| Compound | Case | Method | Remark | Result |
|---|---|---|---|---|
| oxygen vacancy in amorphous indium–gallium oxide (In:Ga atomic ratio 2:1) | sample-averaged value | HISS + transition-state theory with r²SCAN prefactors | a learned potential made the glass; not checked against measurements | trap-limited defect diffusivity at 100 °C as log10(D in cm²/s), EF at the CBM, trapping in charge state 0 -21.6; trap-limited defect diffusivity at 200 °C as log10(D in cm²/s), EF at the CBM, trapping in charge state 0 -17.2; trap-limited defect diffusivity at 300 °C as log10(D in cm²/s), EF at the CBM, trapping in charge state 0 -14.4; trap-limited defect diffusivity at 400 °C as log10(D in cm²/s), EF at the CBM, trapping in charge state 0 -12.3 |
| interstitial hydrogen in amorphous indium gallium oxide (In:Ga = 1:2) | 180-atom cell, configuration 7 | DD-PBE0 + transition-state theory with r²SCAN prefactors | a learned potential made the glass; the activation energy is too high, to judge by measurements | log₁₀ Dq (cm² s⁻¹), q = +1, at 100 °C -19.3; log₁₀ Dq (cm² s⁻¹), q = +1, at 200 °C -15.6; log₁₀ Dq (cm² s⁻¹), q = +1, at 300 °C -13.2; log₁₀ Dq (cm² s⁻¹), q = +1, at 400 °C -11.5 |
| oxygen vacancy in 2:1:1 amorphous In-Ga-Zn oxide (In:Ga:Zn cation ratio) | 171-atom cell, configuration 8 | r²SCAN + transition-state theory | a learned potential made the glass; not checked against measurements | trap-limited defect diffusivity at 100 °C as log10(D in cm²/s), EF at the CBM, trapping in charge state 0 -23.5; trap-limited defect diffusivity at 200 °C as log10(D in cm²/s), EF at the CBM, trapping in charge state 0 -19.0; trap-limited defect diffusivity at 300 °C as log10(D in cm²/s), EF at the CBM, trapping in charge state 0 -16.1 |
| O-site vacancy in a low-density amorphous InGaZnO4 model (5.24 g/cm³) | 168-atom cell, configuration 2 | DD-PBE0 + transition-state theory with r²SCAN prefactors | a learned potential made the glass; not checked against measurements | trap-limited defect diffusivity at 100 °C as log10(D in cm²/s), EF at the CBM, trapping in charge state 0 -37.4; trap-limited defect diffusivity at 200 °C as log10(D in cm²/s), EF at the CBM, trapping in charge state 0 -29.7; trap-limited defect diffusivity at 300 °C as log10(D in cm²/s), EF at the CBM, trapping in charge state 0 -24.7; trap-limited defect diffusivity at 400 °C as log10(D in cm²/s), EF at the CBM, trapping in charge state 0 -21.2 |
| oxygen vacancy in amorphous gallium–zinc oxide (Ga:Zn atomic ratio 1:5) | 150-atom cell, configuration 1 | r²SCAN + transition-state theory | a learned potential made the glass; not checked against measurements | log₁₀ Dq (cm² s⁻¹), q = +2, at 100 °C -21.1; log₁₀ Dq (cm² s⁻¹), q = +2, at 200 °C -17.0; log₁₀ Dq (cm² s⁻¹), q = +2, at 300 °C -14.3; log₁₀ Dq (cm² s⁻¹), q = +2, at 400 °C -12.4 |
| interstitial H in amorphous In-Ga-Zn oxide (In:Ga:Zn = 1:4:1) | mean over samples | HSE06 (relaxed in HSE06) + transition-state theory with r²SCAN prefactors | a learned potential made the glass; the activation energy is too high, to judge by measurements | trap-limited defect diffusivity at 100 °C as log10(D in cm²/s), EF at the CBM, trapping in charge state -1 -20.1; trap-limited defect diffusivity at 200 °C as log10(D in cm²/s), EF at the CBM, trapping in charge state -1 -16.2; trap-limited defect diffusivity at 300 °C as log10(D in cm²/s), EF at the CBM, trapping in charge state -1 -13.6; trap-limited defect diffusivity at 400 °C as log10(D in cm²/s), EF at the CBM, trapping in charge state -1 -11.8 |
| interstitial H in amorphous In-Ga-Zn-O with an In:Ga:Zn atomic ratio of 2:1:2 | 161-atom cell, configuration 7 | HSE06 (relaxed in HSE06) + transition-state theory with r²SCAN prefactors | a learned potential made the glass; the activation energy is too high, to judge by measurements | log₁₀ Dq (cm² s⁻¹), q = +1, at 100 °C -19.4; log₁₀ Dq (cm² s⁻¹), q = +1, at 200 °C -15.5; log₁₀ Dq (cm² s⁻¹), q = +1, at 300 °C -12.9; log₁₀ Dq (cm² s⁻¹), q = +1, at 400 °C -11.2 |
| oxygen vacancy in amorphous gallium–zinc oxide (Ga:Zn atomic ratio 1:1) | 162-atom cell, configuration 3 | r²SCAN + transition-state theory | a learned potential made the glass; not checked against measurements | log₁₀ Dq (cm² s⁻¹), q = +2, at 100 °C -20.3; log₁₀ Dq (cm² s⁻¹), q = +2, at 200 °C -15.9; log₁₀ Dq (cm² s⁻¹), q = +2, at 300 °C -13.2; log₁₀ Dq (cm² s⁻¹), q = +2, at 400 °C -11.3 |